First-principles data

hydroxylated m-HfO₂(001) at a bridging OH coverage of 7.6 nm⁻², F atom (bonded to C; F-C 1.32 Å; one of 2 alike) of intact adsorbed hexafluoroacetylacetone (enol), adsorbate coverage of 0.95 per nm² | PBEsol ΔSCF on r2SCAN+rVV10 geometries (remark: not checked against measurements; at best metastable, as a reacted form is lower) | core-level F 1s binding-energy shift (relative to F bonded to C in gaseous Hhfac, F-C 1.35 Å) -0.80 eV